{"formula": "Ni3InGe2", "sg": "#191", "xc": "r2SCAN", "net magnetic moment μ [μB per atom]": 0.00}
{"formula": "Ru2InGa4Al", "sg": "#58", "xc": "r2SCAN", "net magnetic moment μ [μB per atom]": 0.00}
{"formula": "MgTlSb", "sg": "#129", "xc": "r2SCAN+rVV10", "net magnetic moment μ [μB per atom]": 0.00}
{"formula": "tetragonal perovskite SrTcO3", "xc": "r2SCAN", "net magnetic moment μ [μB per atom]": 0.00}
{"formula": "LiIrIn2", "sg": "#225", "xc": "r2SCAN+rVV10", "net magnetic moment μ [μB per atom]": 0.00}
{"formula": "Cs3NiO3", "sg": "#12", "xc": "r2SCAN+U", "net magnetic moment μ [μB per atom]": 0.00}
{"formula": "In3Se2S2", "sg": "#74", "xc": "r2SCAN", "net magnetic moment μ [μB per atom]": 0.00}
{"formula": "AlSiS3", "sg": "#12", "xc": "r2SCAN", "net magnetic moment μ [μB per atom]": 0.00}